{"formula": "stishovite (SiO2)", "case": "phosphorus-on-oxygen substitution (P(O)), 1 of 16 replaced", "xc": "LAK", "net spin magnetisation per cell [μ_B]": 1, "largest atomic spin magnetic moment [μ_B]": 0.443}